An In atom (neighbours O at 2.09, 2.12, 2.13, 2.16 and 2.26 Å; H at 2.34 Å; nearest metal Ga at 3.02 Å; 2.34 Å from the defect) at an O vacancy holding one H (charge 0; as H on metal; the missing O was bonded to 2 In, 1 Ga and 1 Zn; nearest metals Ga at 1.8 Å, In at 2.0 Å, In at 2.5 Å, Zn at 2.6 Å and In at 3.2 Å) in low-density non-crystalline InGaZnO4 (mass density 5.53 g/cm³) was studied in LAK on r2SCAN geometries (remark: not checked against measurements; a learned potential made the glass; the isotropic part lacks core polarization; this form is never the stable one in HSE06), where its isotropic part of the ¹¹⁵In hyperfine tensor equals 58.0 MHz, its ¹¹⁵In hyperfine coupling tensor principal component (smallest in magnitude) equals 53.3 MHz, its second-strongest principal hyperfine coupling to the indium-115 nucleus equals 53.6 MHz and its ¹¹⁵In hyperfine coupling tensor principal component (largest in magnitude) equals 67.1 MHz. Within RPBE, the Al3Sc(111)/N-terminated TiN(111) coincidence interface with an interstitial B atom (one solute atom per 0.87 nm², matched at 1:4 surface cells, rotated by 0°, TiN strained by -3.4% and -3.4%) (remark: the same calculation in r2SCAN missed its lab check; an idealized interface, with no sites tried inside the TiN; the conductor would break within itself first) is found to have a Δ(2γ_int) per solute atom in the Rice-Wang model, solute on the Al3Sc fracture surface (negative = embrittling) of -0.75 eV. the product complex of the gas-phase protolysis Ir(Me-amd)(CO)2 + CH3OH → Ir(CH3O)(CO)2 + HMe-amd (singlet; HMe-amd: N,N'-dimethylacetamidine, Me-amd: N,N'-dimethylacetamidinate) was studied in r2SCAN-D4//ωB97X-D3(BJ) (remark: not checked against measurements), where its ΔH(298 K) relative to separated reactants equals -58.1 kJ mol⁻¹. Within optB88-vdW//rev-vdW-DF2, Al(CH3CH(CH2)CH3)3 adsorbed on Al/Ni-terminated NiAl(110) precovered with 1.2 acac per nm² (1.64 nm² cell, acac: acetylacetonate) (remark: the same calculation in rev-vdW-DF2 missed its lab check on clean surfaces) is found to have an adsorption energy ΔE_ads (exothermic negative) of -1.49 eV. Within rev-vdW-DF2, the reaction cyclo[CCCHCCH(O)CH]* → CHCCCHCCHO* on Ir(100) (remark: not checked against measurements) is found to have a ΔE of reaction with adsorbates at infinite separation of -1.77 eV. Within PW6B95-D3(BJ)//ωB97X-D3(BJ), the gas-phase protolysis Pt(CH3)2CpCl + HCl → Pt(CH3)CpCl2 + CH4 (remark: the same calculation in ωB97M-V missed its lab check on activation energies) is found to have a relative enthalpy ΔH of the singlet TS in step 2 of 2 at 298 K (separated reactants as zero) of 123.9 kJ mol⁻¹. Within r2SCAN+rVV10//rev-vdW-DF2, the reaction Ru(EtCp)(dmpd)* → Ru(dmpd)* + (EtCp)* on Ru(10-15) precovered with 5.9 CO per nm² (1.69 nm² cell, dmpd: 2,4-dimethylpentadienyl) (remark: the same calculation in rev-vdW-DF2 missed its lab check on clean surfaces' barriers; no saddle was found on the path) is found to have a forward barrier on the proposed reaction coordinate, measured from the adsorbed reactant of 0.22 eV. Within harmonic transition-state theory on rev-vdW-DF2, the reaction SiBr3CH3* → SiBr2CH3* + Br* on Si/Ti-terminated C54-TiSi2(131) (axes a < b < c) (remark: this method missed its lab check on barriers) is found to have a log10 of the forward rate constant in s⁻¹ at 200 °C of 12.0, a log10 of the forward rate constant in s⁻¹ at 300 °C of 12.2, a log10 of the forward rate constant in s⁻¹ at 400 °C of 12.3, a lg(k_rev/s⁻¹) at 300 °C, site-normalised, unit coverages of -9.0 and a log10 of the reactive sticking probability at 300 °C of 0.0. The reaction Al(SCH3)2* + F* → Al vacancy + AlF(SCH3)2(g) at a top Al atom (originally bonded to 3 F and 3 O) on fluorinated α-Al2O3(0001) with 10.2 F/nm² (in a rebuilt form of the surface, 1.37 nm² cell) was studied in rev-vdW-DF2//r2SCAN+rVV10 (remark: not checked against measurements; the surface has many rebuilt forms, and lower ones may exist), where its energy change on desorption of the etch product equals 5.02 eV. Within r2SCAN+rVV10, the tungsten (110) surface with a half-monolayer (2×1) oxygen overlayer in threefold hollow sites, after adsorption of 3.5 fluorine atoms per square nanometer (1.13 nm² cell) is found to have a Bader charge state (average net charge) of newly added F attached to 3 W of -0.72 e and an average F-W distance for added F with 3 bonded W neighbors of 2.259 angstrom. Within hybrid DFT (HSE06), B on Si's site next to Be on Si's site in 4H-SiC in P63mc (4H polytype, charge 0, spin 1/2, on the hexagonal site of Si and the hexagonal site of Si, about C1 symmetry, nucleus: C with 4 Si at 1.89 to 1.93 Å, 3.06 Å from the atom with the most spin) (remark: the cell is far too small for this state) is found to have a smallest-magnitude principal value of the ¹³C hyperfine tensor of -0.52 MHz, a ¹³C hyperfine tensor eigenvalue with the second-largest absolute value of -0.58 MHz, a ¹³C hyperfine tensor eigenvalue with the largest absolute value of 10.3 MHz and a core spin-polarisation contribution to the ¹³C Fermi contact term of -4.17 MHz. An ordered monolayer of the carboxylic acid C13H23F3O2 (R-COOH → RCOO* + ½ H2, R = 12,12,12-trifluorododecyl) on clean Al(111) (3.63 molecules per nm², 1 per cell) was studied in rev-vdW-DF2 (remark: this kind of calculation missed its lab check), where its d_SAM (top uncoated-surface atom to top adsorbate atom, excl. H) equals 14.3 angstrom. An O atom (bonded to 1 Ga and 2 Zn; 2.56 Å from the defect) at interstitial H (charge +1; as a hydroxyl; nearest metals Zn at 2.6 Å, Zn at 2.6 Å, Zn at 2.7 Å, Zn at 3.1 Å and Ga at 3.4 Å) in a-Ga-Zn-O (cation ratio Ga:Zn = 1:5) was studied in LAK on r2SCAN geometries (remark: such values missed their lab check; a learned potential made the glass; includes a lasting rearrangement of the glass), where its ¹⁷O C_Q equals -3.54 MHz. An H atom (of a hydroxyl; nearest O at 1.000 and 1.71 Å; its O has Zn at 1.96 Å (which has 4 O), Zn at 2.18 Å (5 O), In at 2.28 Å (6 O)) at interstitial H (charge -1; as a hydroxyl; nearest metals Zn at 2.5 Å, Zn at 2.7 Å, In at 2.8 Å, Zn at 2.8 Å and In at 3.1 Å) in a-In-Zn-O (cation ratio In:Zn = 1:2) was studied in LAK on r2SCAN geometries (remark: such values missed their lab check, which had only other elements; a learned potential made the glass; it may ionize in a larger cell; metals trap two of the electrons, and in HSE06 such forms are almost never as stable as charge +1; includes a lasting rearrangement of the glass), where its NQCC C_Q for ²H equals 0.192 MHz and its quadrupole asymmetry parameter η equals 0.03. the reaction HfCp(NH)Cl3* + H* → HfCp(NH)Cl2* + HCl* on Hf/N-terminated HfN(100) was studied in RPBE//rev-vdW-DF2 (remark: only an estimate, as no saddle converged; a reactant or product has no intact minimum), where its barrier height from the separately adsorbed reactants equals 3.47 eV. An O atom (bonded to 4 Zn; 3.35 Å from the defect) at interstitial H (charge +1; as a hydroxyl; nearest metals Zn at 2.3 Å, Zn at 2.5 Å, Ga at 2.6 Å, Zn at 2.8 Å and Ga at 2.9 Å) in a-Ga-Zn-O (cation ratio Ga:Zn = 1:2) was studied in DFT (r2SCAN) (remark: such values missed their lab check; a learned potential made the glass; includes a lasting rearrangement of the glass), where its ¹⁷O C_Q equals 2.40 MHz and its quadrupole asymmetry parameter η equals 0.58.